First-principles data

crystal  space group  case  method  density of electronic states g(E) within roughly 0.2 eV on either side of the Fermi level [states/eV per atom]  total energy per atom referenced to zero strain [meV/atom]  half-trace of the in-plane stress tensor (compression negative) [GPa]
NbW6  C2/m  +3% biaxial strain in the (001) plane  DFT-PBE  0.384  41.55  13.32